Simulation summary

formula & space group & system & theory & remark & result \\
\hline
Sr₃As₄ & Fdd2, No. 43 & - & r²SCAN & - & shear modulus 25 GPa; Young's modulus 62 GPa \\
Ba₂Te₃ & P-1, No. 2 & - & derived from diffusion Monte Carlo on cohesion (with LDA's fixed nodes) and from the RPA on formation and cohesion (on r2SCAN's orbitals) & - & shortfall of the RPA's cohesive energy 0.17 eV per atom \\
OsSc₃C₄ & Immm, No. 71 & - & r²SCAN & - & computed band gap 0.00 eV \\
HfPd2Cu & I4/mmm & - & r²SCAN & - & energy of formation -0.65 eV/atom \\
Ti₂In₂O₇(20-1) slab & C2/m, No. 12 & - & r²SCAN & - & surface energy 1.11 J/m2 \\
TaGaAl2 & I4/mmm & - & r²SCAN & - & volume 15.6 Å³/atom \\
ordered Zr₀.₅Ti₀.₅B₂ & P6/mmm, No. 191 & - & r²SCAN & - & net moment 0.00 μB/atom \\
chalcopyrite BeSiAs₂(101) slab & - & - & r²SCAN & - & surface energy 1.07 J/m2 \\
PbLiCl₃ & Cmcm, No. 63 & light: lamp, lifetime: 1, gap: HSE06, bands: semilocal & a photovoltaic cell's simulation (drift-diffusion, with HSE06's gap and AMSET on r2SCAN's bands) & - & cell efficiency under the lamp 0 % \\
AlFe₈Nb₃ & P3m1, No. 156 & - & r²SCAN & - & density 7.79 g/cm³; energy above competing phases 42 meV/atom; cohesive energy 5.09 eV/atom; states at Fermi level 0.76 per eV per atom \\
Rh₄Mn & I4/m, No. 87 & - & r²SCAN & - & density 11.29 g/cm³; energy above competing phases 13 meV/atom; cohesive energy 5.17 eV/atom; states at Fermi level 1.15 per eV per atom \\
MnPO4·H2O & C2/c & - & r2SCAN+U & - & bulk modulus 71 GPa \\
CuTi₅Sb₂(100) slab & I4/mcm, No. 140 & - & r²SCAN & - & work function 4.19 eV \\
spinel Sc₂ZnO₄(310) slab & - & - & r²SCAN & - & surface energy 1.48 J/m2 \\
α-Zr₂N₂S & - & - & diffusion Monte Carlo on cohesion (with LDA's fixed nodes, against r2SCAN) & - & correction by diffusion Monte Carlo to the cohesive energy 0.13 eV per atom \\
LiHoW2O8 & P2/c & - & r²SCAN & 4f moments left out & net moment 0.00 μB/atom \\